Calculated properties

Crystal; Space group; Case; Functional; Result; measured
Mg4Zn3CdIn4; P-43m; -; HSE06 hybrid DFT; "density of states within about 0.4 eV of the Fermi level 0.320 states/eV per atom; highest zone-centre vibration of the computed cell 210.2 cm⁻¹; energy of mixing from MgZnIn and MgCdIn in the F-43m structure 0.692 meV/atom"; -
WTe2O8; P-3m1, #164; -; TASK; density of states within about 0.4 eV of the Fermi level 0.203 states/eV per atom; -
HfNbSi2O7; C2; -; HSE06 hybrid DFT; density of states within about 0.4 eV of the Fermi level 0.241 states/eV per atom; -
Mg3HfZr2Ni6; Immm, #71; -; r2SCAN meta-GGA; "density of states within about 0.4 eV of the Fermi level 0.696 states/eV per atom; highest zone-centre vibration of the computed cell 306.6 cm⁻¹; energy of mixing from MgZrNi2 and MgHfNi2 in the Fm-3m structure 0.497 meV/atom"; -
W3Co; Pm-3n, #223; -; MS1; "density of states within about 0.4 eV of the Fermi level 0.815 states/eV per atom; spin polarisation near the Fermi level -16.69 %; largest spin moment on one atom 1.457 μB"; -
NiPd2Sn; P4/mmm, #123; -; SOGGA11; "density of states within about 0.4 eV of the Fermi level 0.755 states/eV per atom; energy of mixing from Pd3Sn and Ni3Sn in the Pm-3m structure 7.402 meV/atom"; -
WTaNbAl9; Fmm2, #42; -; r2SCAN meta-GGA; density of states within about 0.4 eV of the Fermi level 0.303 states/eV per atom; -
Zr6InGa2N3; C2/m; on the lattice of Zr6AlGa2N3; HSEsol; density of states within about 0.4 eV of the Fermi level 0.306 states/eV per atom; -
Hf3SnSe8; P2; -; r2SCAN meta-GGA; density of states within about 0.4 eV of the Fermi level 0.138 states/eV per atom; -
FePd3; P4/mmm, #123; -; GGA-PBEsol; "density of states within about 0.4 eV of the Fermi level 1.021 states/eV per atom; highest zone-centre vibration of the computed cell 231.7 cm⁻¹; largest spin moment on one atom 3.344 μB"; FePd3 (Cu3Au type, Pm-3m): ordered moment = 2.73 μB (for Fe, 300 K, neutron diffraction and magnetization)
WZrC2; P-6; -; r2SCAN meta-GGA; density of states within about 0.4 eV of the Fermi level 0.491 states/eV per atom; -
V3CrB8; P6/mmm, #191; -; HSE06 hybrid DFT; "density of states within about 0.4 eV of the Fermi level 0.240 states/eV per atom; spin polarisation near the Fermi level 7.76 %; largest spin moment on one atom 2.572 μB; energy of mixing from VB2 and CrB2 in the P6/mmm structure 5.357 meV/atom"; -